compound; method; result
film of Y3Ge5 (011) (Fdd2) on Pd (100) (Fm-3m); r²SCAN+rVV10; "ideal work of separation 3.69 J/m^2; shortest interatomic distance across the interface 2.43 Å; work function difference (Y3Ge5 minus Pd) -0.944 eV"
film of Ir3Si (001) (I4/mcm) on TaC (100) (Fm-3m); r²SCAN+rVV10; "ideal work of separation 4.11 J/m^2; shortest interatomic distance across the interface 2.06 Å; work function difference (Ir3Si minus TaC) 1.85 eV"
CuZn (110) on top of N-ended TaN (11−21) (ε-TaN structure); r²SCAN+rVV10; "ideal work of separation 2.10 J/m^2; metal–substrate work of adhesion Wa (not exceeding 2σ_metal) 2.10 J/m^2; equilibrium wetting angle θeq 72.6 °; equilibrium interfacial distance d0 1.27 Å"
film of MgMoN2 (10-12) (P6_3/mmc) on GaAs (100) (F-43m), fit 2; r²SCAN+rVV10; "ideal work of separation 1.28 J/m^2; shortest interatomic distance across the interface 1.87 Å; interface dipole potential 0.152 eV"